[LAK] Ti3AlC(001)/a-HfO2/Ti3AlC(001) stack with an interstitial H, site 9.2 Å from the electrode's outer plane (interface 1, in a-HfO2), 7.2×10¹³ /cm² (remark: one site in one model): charge state of the defect when the electrode sets the Fermi level = -1 e, number of electrons transferred from the defect to the electrode (Bader) = -0.13, Bader charge of the H atom = -0.62 e
[BEEF-vdW on rev-vdW-DF2 geometries] bare W(110), ordered monolayer of the thiol C11H24OS (R-SH → RS* + ½ H2, R = 11-hydroxyundecyl), 4.72 molecules per nm², 1 per cell (remark: this kind of calculation missed its lab check; such changes were mostly too negative): ΔWF upon coating = -2.84 eV
[RPBE//r²SCAN+rVV10] initially bare TiN(100), after replacing 8.4 N per nm² by O, reaction N(surface) + H2O(g) + 1/2 H2(g) → O(surface) + NH3(g), 0.71 nm² cell (remark: not checked against measurements): average ΔE of reaction over the coverage range from zero to the present coverage = -0.22 eV, average ΔE of reaction over the coverage range from 5.6 per nm² to the present coverage = 0.11 eV
[HSE06 on r²SCAN geometries] heavily antimony-doped 3C-SiC (F-43m) with 1.56% carbon-site substitution (7.6×10²⁰ cm⁻³), periodic dopants in charge state q = 0, undoped lattice parameters from r2SCAN, w/o SOC (remark: not checked against measurements; the valence band edge is ill-defined): computed mean energy of the Sb p level in the gap (above the valence band edge) = 0.29 eV, computed bottom of the Sb p level in the gap (above the valence band edge) = 0.27 eV, computed top of the Sb p level in the gap (above the valence band edge) = 0.36 eV, fractional occupation of the Sb p impurity level within the gap = 100 %, share on Sb of the Sb p level in the gap = 28 %
[r2SCAN] ZrTi2Ni9 in R-3m, r2SCAN structure: ⟨vF⟩ = 3.80 ×10⁵ m/s
[r²SCAN+rVV10] amorphous Al2O3 with 7.2 OH per nm², inhibitor layer of hexamethyldisilazane (bound by SiMe3(NHSiMe3) + H* → SiC3H9* + SiC3H11N), 1.11 nm² cell, 0.9 molecules per nm² (remark: one patch of a glass that a learned potential made; the slab has a lower form; this layer may not form): E_HOMO − E_vac of the slab = -6.50 eV, LUMO energy of the slab relative to the vacuum level = -2.17 eV
[r²SCAN-D4/SMD//B3LYP-D4] H3PO4-mediated Si–N bond cleavage in the Si(NH2)2F-NHSiH3 cluster model of SiN_x in water, plus 2 explicit H2O, etchant conc. 1 M, proceeding associatively (remark: this method missed its lab check; probably overstates the barrier, as another protonated group would leave first; ωB97M-V's Si-N barriers are far below those from measured etch rates): largest free energy barrier at 25 °C measured from the reactants or any preceding minimum = 22.2 kJ/mol, log10(k_Eyring/s⁻¹) per bond at 25 °C with 1 mol/L etchant = 8.9
[BEEF-vdW on rev-vdW-DF2 geometries] bare Co(0001), ordered monolayer of the alkyne C10H18 (R-C≡CH → RCC* + ½ H2, R = octyl) (remark: this kind of calculation missed its lab check): energetically most favorable coverage on a per-molecule basis (out of 3.81, 4.76 and 5.44) = 3.81 molecules/nm²
[PBEsol] asymmetric Σ3 (110)/(114) tilt boundary about [1-10] in rock-salt-structured HfN (remark: not checked against measurements; a lower structure may exist; the cut leaves faces that lie above the crystal's plain ones): work of separation, W_sep = 4.43 J/m2
[r²SCAN+rVV10//rev-vdW-DF2] conversion of adsorbed CH3CHC(O)CCHCHC and adsorbed oxygen into adsorbed CH3CC(O)CCHCHC and adsorbed OH on Ir(111) (remark: not checked against measurements): reaction energy relative to isolated adsorbed species, without coadsorbate interactions = 0.18 eV
[r2SCAN] wurtzite Al0.67Sc0.33N with B on 16.7% of the cation sites, (0001) film at -3% biaxial strain, one quasi-random Al24Sc16B8N48 cell, single domain (remark: the same calculation in r2SCAN+rVV10 missed its lab check): piezoelectric strain coefficient d33,f of a clamped thin film, normal to the film plane = 4.49 pm/V
[HSE06] S-site Fe in free-standing 2H-WS2 single layer: most stable charge state for EF at midgap = 0.00 e, upper limit of the stable charge-state range = 1 e, lowest accessible stable charge state q = -1 e
[HSE06 at r²SCAN's lattice] Si, C_Si-Zn_Si, charge -1, Cs but nearly C3v symmetry, local vibrational mode: the 3rd highest of 3: harmonic frequency calculated in the 64-atom host supercell with one k-point = 547 cm-1
[r2SCAN] amorphous oxide with a metal composition of In:Ga:Zn = 5:1:6, Zn atom (bonded to 3 O and 2 H; to 4 O without the defect; 1.83 Å from the defect) at an O vacancy holding two H (charge 0; as two H on metals; the missing O was bonded to 1 In and 3 Zn; nearest metals Zn at 1.9 Å, Zn at 1.9 Å, In at 2.1 Å, Zn at 2.2 Å and In at 3.6 Å) (remark: such values missed their lab check; a learned potential made the glass): ⁶⁷Zn NMR quadrupolar coupling parameter C_Q = 25.1 MHz, quadrupole asymmetry parameter η = 0.15
[r2SCAN] Ru in P6_3/mmc, #194, interstitial N-N pair, 96-atom host supercell, solutes separated by 2.59 Å, 2 host atoms adjacent to both, 6 ruthenium atoms around each nitrogen: change in relaxation volume upon pair formation = -0.4 Å^3, largest shift in position of any host atom = 0.26 angstrom, QTAIM atomic charge q(N) = -1.08 e, shortest N-Ru interatomic distance = 2.01 angstrom
[rev-vdW-DF2] solid Zn2(C8H18NO)2(Et)2 (C8H18NO has SMILES CC(CC(C)(C)[O-])N(C)C), 1 formula unit per primitive cell of the P-1 molecular crystal: dens. = 1.325 g/cm3, lowest optical phonon frequency ω_opt(Γ) = 33 cm-1
[r²SCAN+rVV10] wurtzite AlN containing 4.17 at.% neodymium relative to total cations, zero stress, one Al46Nd2N48 special quasirandom structure (SQS): volume per cation = 21.39 Å^3, axial ratio = 1.601, u_avg (wurtzite internal parameter) = 0.3819
[RPBE//rev-vdW-DF2] CN adsorbed on Al/Ni-terminated NiAl(110), supercell area of 0.94 nm² (remark: not checked against measurements): mean formation energy per adsorbate at 1.1 per nm², referenced to CH4(g), NH3(g) and H2(g) = 2.97 eV, mean formation energy per adsorbate at 3.2 per nm², referenced to CH4(g), NH3(g) and H2(g) = 2.99 eV, mean formation energy per adsorbate at 4.3 per nm², referenced to CH4(g), NH3(g) and H2(g) = 2.98 eV, mean formation energy per adsorbate at 6.4 per nm², referenced to CH4(g), NH3(g) and H2(g) = 2.99 eV, mean formation energy per adsorbate at 8.5 per nm², referenced to CH4(g), NH3(g) and H2(g) = 3.17 eV, mean formation energy per adsorbate at 9.6 per nm², referenced to CH4(g), NH3(g) and H2(g) = 3.28 eV
[r2SCAN] heavily doped SiGe (F-43m) with 3.12% substitution of Si by Sn ([Sn] = 7.3×10²⁰ cm⁻³), ordered alloy, periodic dopants (q = 0, site sym. -43m), undoped r2SCAN cell (remark: not checked against measurements): average first-shell distance around tin = 2.568 angstrom, off-centre displacement of tin = 0.00 angstrom, mean nearest-neighbour distance at the substitution site in the pristine host = 2.402 angstrom
[scalar-relativistic LDA] an isolated pair of neutral Ne and Pt atoms, lowest electronic state found, relative to the separate atoms (remark: not checked against measurements): potential energy of interaction with the atoms 0.25 Å apart = 7460.8 eV, potential energy of interaction with the atoms 0.3 Å apart = 4770.1 eV, potential energy of interaction with the atoms 0.35 Å apart = 3190.8 eV, potential energy of interaction with the atoms 0.4 Å apart = 2222.2 eV, potential energy of interaction with the atoms 0.45 Å apart = 1591.1 eV, potential energy of interaction with the atoms 0.5 Å apart = 1156.6 eV
[transition-state theory on r²SCAN+rVV10] amorphous SiO2 with 4.1 OH/nm², reaction O-H* + HfCl4 → O-HfCl3* + HCl at a full inhibitor layer of butanoic acid (bound by nPrCOOH + OH* → C4H7O2* + H2O; 3.4 per nm²), less one molecule per cell,, surface cell area 1.45 nm², p = 10 Pa (remark: not checked against measurements; an unconfirmed saddle; one patch of a glass that a learned potential made; the separated products may be too high; the slab has a lower form; with estimated vibrations): common logarithm of the net per-site reaction rate in s⁻¹ at 150 °C, competition from other reactions ignored = 1.2, common logarithm of the net per-site reaction rate in s⁻¹ at 250 °C, competition from other reactions ignored = 3.8, common logarithm of the net per-site reaction rate in s⁻¹ at 350 °C, competition from other reactions ignored = 4.1
[ωB97M-V/C-PCM//B3LYP-D4] aqueous reaction H2O + H4O6Si2 (SMILES O[Si]1(O)O[Si](O)(O)O1) → Si(OH)3(OSi(OH)3), solutes in molecular (undissociated) form, 1 M in pure water, implicit solvation only (remark: checked against only a few measurements): ΔG of reaction (25 °C) = -78.4 kJ/mol
[LAK] LaPdO3 in Pnma, r2SCAN structure, axes c < a < b: ballistic conductance per unit area across the (001) plane = 0.484 ×10¹⁵ S/m², ballistic conductance per unit area across the (100) plane = 0.515 ×10¹⁵ S/m², ballistic conductance per unit area across the (010) plane = 0.227 ×10¹⁵ S/m², ballistic conductance per unit area across the (110) plane = 0.428 ×10¹⁵ S/m², ballistic conductance per unit area across the (101) plane = 0.425 ×10¹⁵ S/m², ballistic conductance per unit area across the (011) plane = 0.408 ×10¹⁵ S/m²
[r2SCAN] RuGa in Pm-3m, #221, (110) antiphase boundary, R = 1/2[1-11], after in-plane sliding away from the ideal structure (remark: rough): expansion normal to the fault plane = 0.15 angstrom